According to r2SCAN, a P interstitial in niobium carbide (Nb3C) in Pmmn has a ΔM_tot of the cell on adding one P atom of 0.00 μ_B.
At the r2SCAN level, a P interstitial in nickel boride (Ni5B2) in C2/c shows a ΔM_tot of the cell on adding one P atom of 0.00 μ_B.
At the r2SCAN level, a P interstitial in nickel boride (Ni3B) in Pnma shows a ΔM_tot of the cell on adding one P atom of 0.00 μ_B.
According to r2SCAN, a P interstitial in scandium hafnium nitride (Sc4HfN5) in Immm has a ΔM_tot of the cell on adding one P atom of 0.00 μ_B.
At the r2SCAN level, a P interstitial in hafnium gallium carbide (Hf2GaC) in P63/mmc shows a ΔM_tot of the cell on adding one P atom of 0.00 μ_B.
According to r2SCAN, a P interstitial in nickel boride (Ni7B3) in P63mc has a ΔM_tot of the cell on adding one P atom of 0.00 μ_B.
At the r2SCAN level, a P interstitial in Ti4GeN2 in Cmcm shows a ΔM_tot of the cell on adding one P atom of 0.00 μ_B.
At the r2SCAN level, interstitial P in Hf3BN2 in Immm shows a ΔM_tot of the cell on adding one P atom of 0.00 μ_B.
At the r2SCAN level, a P interstitial in zirconium tantalum carbide (Zr3Ta2C5) in R-3m shows a ΔM_tot of the cell on adding one P atom of 0.00 μ_B.
According to r2SCAN, a P interstitial in ordered Hf0.5Ti0.5N in R-3m has a ΔM_tot of the cell on adding one P atom of 0.00 μ_B.
According to r2SCAN, a P interstitial in Zr4SiC3 in P63/mmc has a ΔM_tot of the cell on adding one P atom of 0.00 μ_B.
At the r2SCAN level, a P interstitial in ordered Hf0.5Zr0.5N in R-3m shows a ΔM_tot of the cell on adding one P atom of 0.00 μ_B.
At the r2SCAN level, interstitial P in Ti5VC6 in C2/m shows a ΔM_tot of the cell on adding one P atom of 0.00 μ_B.
According to r2SCAN, interstitial P in BaNi12B6 in R-3m has a ΔM_tot of the cell on adding one P atom of 0.00 μ_B.